{"formula": "α-AlF₃(011̄2) + 1 AlF₃", "case": "reaction Al* + NH3(g) → Al(NH3)* at the added Al atom (originally bonded to 5 F), in-plane supercell area: 1.92 nm2", "xc": "RPBE//r²SCAN+rVV10", "remark": "not checked against measurements; a state may be metastable", "ΔE_uptake of the ligand [eV]": -0.77}
{"formula": "LaF₃ (0001)", "case": "reaction La* + DME(g) → La(DME)* (DME = 1,2-dimethoxyethane) at a top La atom (originally bonded to 9 F), in-plane supercell area: 1.33 nm2", "xc": "ωB97M-V//r²SCAN+rVV10", "remark": "not checked against measurements", "ΔE_uptake of the ligand [eV]": -1.28}